Ta8In2SnPbC4 (#44) was studied in SevenNet-l3i5 (machine-learned potential), where its bulk modulus equals 158 GPa.